First-principles data

We ran harmonic transition-state theory on optB88-vdW//rev-vdW-DF2 on the reaction Mo(CH2CHCH2)Cp(CO)2* → MoCp(CO)2* + CH2CHCH2* on Mo(321) precovered with 6.6 CO per nm² (1.67 nm² cell) (remark: the same calculation in rev-vdW-DF2 missed its lab check on clean surfaces' barriers; an adsorbate's ring lies on the surface, and has nearly left its metal; the barrier may be far too high, as the path may not begin at the reactant's lowest pose; the saddle is mainly another motion than the bond's breaking; may be too fast, as any rise to the separated fragments isn't counted) and found that its log10 of the forward rate constant in s⁻¹ (200 °C) is 5.7, its log10 of the forward rate constant in s⁻¹ (300 °C) is 7.0 and its log10 of the forward rate constant in s⁻¹ (400 °C) is 8.0.
We ran harmonic transition-state theory on rev-vdW-DF2 on cyclo[CCCH2CH2CHCHCH2CH2]* + O* → cyclo[CCCH2CH2CCHCH2CH2]* + OH* on Ir(100) (remark: this method missed its lab check on barriers) and found that its log10 of the forward rate constant in s⁻¹ (200 °C, per site at unit coverages) is 2.4, its log10 of the forward rate constant in s⁻¹ (300 °C, per site at unit coverages) is 4.2, its log10 of the forward rate constant in s⁻¹ (400 °C, per site at unit coverages) is 5.5 and its log10 of the backward rate constant in s⁻¹ (300 °C, per site at unit coverages) is 0.4.
When the dissociation step *CH3OH → *CH3 + *OH on F/Rh(111) with 11.9 F atoms per nm² already on the surface (1.01 nm² cell) is calculated with harmonic transition-state theory on r2SCAN+rVV10//rev-vdW-DF2 (remark: the same calculation in rev-vdW-DF2 missed its lab check on clean surfaces' barriers; the slab's lower magnetic state isn't used), the log10 of the forward rate constant in s⁻¹ (200 °C) is -18.6, the log10 of the forward rate constant in s⁻¹ (300 °C) is -13.0, the log10 of the forward rate constant in s⁻¹ (400 °C) is -9.0, the log10 of the backward rate constant in s⁻¹ (300 °C, per site at unit coverages) is -2.9 and the log10 of the reaction probability per collision from the gas (300 °C, if the layer doesn't block it) is -16.5.
We ran harmonic transition-state theory on optB88-vdW//rev-vdW-DF2 on the reaction CH3CH(CH3)OH* → CH3C(CH3)OH* + H* on Ru(0001) precovered with 2.0 CH2CHCHCH2 per nm² (1.02 nm² cell) (remark: the same calculation in rev-vdW-DF2 missed its lab check on clean surfaces' barriers; may be too fast, as any rise to the separated fragments isn't counted) and found that its log10 of the forward rate constant in s⁻¹ (200 °C) is 3.0, its log10 of the forward rate constant in s⁻¹ (300 °C) is 4.7 and its log10 of the forward rate constant in s⁻¹ (400 °C) is 5.8.
When the reaction Ni(CH2CHCH2)(Cp)* → Ni(CH2CHCH2)* + (Cp)* on Ni/Si-terminated NiSi(111) precovered with 4.3 I per nm² (1.16 nm² cell) is calculated with harmonic transition-state theory on RPBE//rev-vdW-DF2 (remark: the layer rearranges into a higher form than its reference, and a lower one may exist; DFT didn't follow the whole path; may be too fast, as any rise to the separated fragments isn't counted; the reactant is unbound in this method, so this means little), the log10 of the forward rate constant in s⁻¹ (200 °C) is 2.4, the log10 of the forward rate constant in s⁻¹ (300 °C) is 4.3 and the log10 of the forward rate constant in s⁻¹ (400 °C) is 5.6.
When the reaction CuI* + H* → Cu* + HI* on Al/Cu-terminated η2-CuAl(001) (axes b < c < a) is calculated with harmonic transition-state theory on optB88-vdW//rev-vdW-DF2 (remark: the same calculation in rev-vdW-DF2 missed its lab check on barriers; no saddle, and the path may rise further), the log10 of the forward rate constant in s⁻¹ (200 °C, per site at unit coverages) is -9.3, the log10 of the forward rate constant in s⁻¹ (300 °C, per site at unit coverages) is -5.4, the log10 of the forward rate constant in s⁻¹ (400 °C, per site at unit coverages) is -2.6 and the log10 of the backward rate constant in s⁻¹ (300 °C, per site at unit coverages) is 12.2.
When the reaction Hf(NH2)Br* + H* → Hf(NH2)* + HBr* on the Hf/N-terminated HfN(100) surface is calculated with harmonic transition-state theory on RPBE//rev-vdW-DF2 (remark: freeing the products takes more than this barrier; the path's real top is probably higher; probably too high; only an estimate, as no saddle converged; a reactant or product has no intact minimum), the log10 of the forward rate constant in s⁻¹ (200 °C, per site at unit coverages) is -23.1, the log10 of the forward rate constant in s⁻¹ (300 °C, per site at unit coverages) is -16.6 and the log10 of the forward rate constant in s⁻¹ (400 °C, per site at unit coverages) is -11.9.
When CH3CH(CH2)NH2(a) → CH2CH(CH2)NH2(a) + H(a) on the Al-terminated (100) face of NiAl is calculated with harmonic transition-state theory on rev-vdW-DF2 (remark: this method missed its lab check on barriers), the log10 of the forward rate constant in s⁻¹ (200 °C) is -0.8, the log10 of the forward rate constant in s⁻¹ (300 °C) is 1.5, the log10 of the forward rate constant in s⁻¹ (400 °C) is 3.1 and the log10 of the backward rate constant in s⁻¹ (300 °C, per site at unit coverages) is -2.4.
When the MoCl5* → MoCl4* + Cl* step on Si-terminated t-MoSi2(112) at a CH3 precoverage of 6.5 nm⁻² (1.24 nm² cell) is calculated with harmonic transition-state theory on r2SCAN+rVV10//rev-vdW-DF2 (remark: the same calculation in rev-vdW-DF2 missed its lab check on clean surfaces' barriers; the surface itself rearranges; includes a transfer of charge that depends on the cell, and is probably overstated; it may split as it lands; the layer has a lower arrangement that the search missed; may include a further rebuilding of the surface; may be too fast, as any rise to the separated fragments isn't counted), the log10 of the forward rate constant in s⁻¹ (200 °C) is 6.2, the log10 of the forward rate constant in s⁻¹ (300 °C) is 7.4 and the log10 of the forward rate constant in s⁻¹ (400 °C) is 8.2.
We ran harmonic transition-state theory on optB88-vdW//rev-vdW-DF2 on BF* dissociation to B* and F* on the Pt(111) surface (remark: the same calculation in rev-vdW-DF2 missed its lab check on barriers) and found that its log10 of the forward rate constant in s⁻¹ (200 °C) is -19.8, its log10 of the forward rate constant in s⁻¹ (300 °C) is -14.1, its log10 of the forward rate constant in s⁻¹ (400 °C) is -10.1 and its log10 of the backward rate constant in s⁻¹ (300 °C, per site at unit coverages) is 9.5.
When the reaction Ru(C6H6)(chd)* → Ru(C6H6)* + chd* on Al-terminated RuAl(100) precovered with 14.9 Al per nm² (1.61 nm² cell, chd: 1,3-cyclohexadiene) is calculated with harmonic transition-state theory on rev-vdW-DF2 (remark: this method missed its lab check on clean surfaces' barriers; the barrier may be too high, as the path starts above the reactants' lowest state; the layer is metastable; no saddle, and the path may rise further; may be too fast, as any rise to the separated fragments isn't counted), the log10 of the forward rate constant in s⁻¹ (200 °C) is -20.3, the log10 of the forward rate constant in s⁻¹ (300 °C) is -14.5, the log10 of the forward rate constant in s⁻¹ (400 °C) is -10.4 and the log10 of the reaction probability per collision from the gas (300 °C) is -24.8.
We ran harmonic transition-state theory on optB88-vdW//rev-vdW-DF2 on Al(C2H5)3(ads) → Al(C2H5)2(ads) + C2H5(ads) on Al3Ti(110) (Al termination, Al precoverage 17.1 nm⁻²) (1.4 nm² cell) (remark: the same calculation in rev-vdW-DF2 missed its lab check on clean surfaces' barriers; the surface itself rearranges; may be too fast, as any rise to the separated fragments isn't counted) and found that its log10 of the forward rate constant in s⁻¹ (200 °C) is 11.6, its log10 of the forward rate constant in s⁻¹ (300 °C) is 11.8, its log10 of the forward rate constant in s⁻¹ (400 °C) is 12.0 and its log10 of the reaction probability per collision from the gas (300 °C) is 0.0.
When the reaction Al(N(CH3)2)Br2* → AlBr2* + N(CH3)2* on Al-terminated D023-ZrAl3(110) is calculated with harmonic transition-state theory on r2SCAN+rVV10//rev-vdW-DF2 (remark: the same calculation in rev-vdW-DF2 missed its lab check on barriers), the log10 of the forward rate constant in s⁻¹ (200 °C) is 4.4, the log10 of the forward rate constant in s⁻¹ (300 °C) is 6.0, the log10 of the forward rate constant in s⁻¹ (400 °C) is 7.2, the log10 of the backward rate constant in s⁻¹ (300 °C, per site at unit coverages) is 5.6 and the log10 of the reaction probability per collision from the gas (300 °C) is 0.0.